Calculated properties

PBE predicts that cubic ordered Si0.625Ge0.375 (space group P-43m) has a ΔE_mix vs. Fd-3m Si and Fd-3m Ge of 21.30 meV per atom.

PBEsol0 gives tetragonal ordered Si0.25Ge0.75 (space group P-4m2) (remark: doubtful: it includes the strain energy of another functional's geometry) a ΔE_mix vs. Fd-3m Si and Fd-3m Ge of 11.41 meV per atom.

WC predicts that Si3Ge5 (space group P-43m) (remark: doubtful: it includes the strain energy of another functional's geometry) has a ΔE_mix vs. Fd-3m Si and Fd-3m Ge of 14.18 meV per atom.

r2SCAN predicts that Si3Ge (space group P-4m2) (remark: doubtful: it includes the strain energy of another functional's geometry) has a ΔE_mix vs. Fd-3m Si and Fd-3m Ge of 12.55 meV per atom.

PBE0 gives cubic ordered Si0.875Ge0.125 (space group P-43m) (remark: doubtful: it includes the strain energy of another functional's geometry) a ΔE_mix vs. Fd-3m Si and Fd-3m Ge of 4.736 meV per atom.

GFN1-xTB (tight binding) gives cubic ordered Si0.125Ge0.875 (space group P-43m) a ΔE_mix vs. Fd-3m Si and Fd-3m Ge of -19.05 meV per atom.